DFT results

Task: estimate the DFT (PBE) result for Ag₃AsO₄ (P4̄3n).
Answer: unit-cell parameter a 6.242 Å, calculated density 6.316 g/cc, average nearest-neighbor distance 1.994 Å and mean interatomic distance between arsenic and its 4 nearest neighbouring atoms 1.748 Å
Experiment gives it a = 6.12 Å (cubic (H2_1)) and a density of 6.657 g/cm³ (298 K).

Q: What does DFT (PBEsol) give for Mg3Zn3TeSe5 (P31m)?
A: The longitudinal sound velocity vl (polycrystalline) is 4.208 km s⁻¹, the polycrystalline transverse sound velocity is 2.043 km s⁻¹ and the Debye temperature ΘD from the average sound velocity is 233.1 K.

Task: estimate the PET-OMat-S (machine-learned potential) result for a neutral S interstitial in Cd3S2Se (P3m1) (36-atom cell, from the pure elements).
Answer: formation energy E_f 1.4 eV

Task: estimate the PET-OMAD-S (machine-learned potential) result for substitutional As on the Si site (site 3 of 6) in TaMoPt₄Si₆ (Pm) (1/12 substitution).
Answer: ΔE_sub 1.0 eV

Task: estimate the PET-OMAD-S (machine-learned potential) result for AgInSn (Amm2).
Answer: formation energy from the elements 0.0 eV/atom

Q: What does DFT (r2SCAN) give for the (100) surface of SrAgNiAs2 (I-4m2) (8.5 Å film)?
A: The DOS within ~0.2 eV of EF is 0.494 states/eV per atom.

Task: estimate the DFT (PBE) result for Hf₂InN₃ (Immm).
Answer: DOS within ~0.4 eV of EF 0.297 states/eV per atom

Task: estimate the DFT (r2SCAN) result for substitutional Cl on the O site (site 3 of 3) in monoclinic In₂Ge₂O₇ (1/21 substitution).
Answer: computed widest band gap in the vicinity of the Fermi level 2.343 eV and computed gap between the highest occupied and lowest unoccupied levels 0.000 eV
Experimentally, undoped In2Ge2O7 (C2/m) has a band gap of 4.43 eV.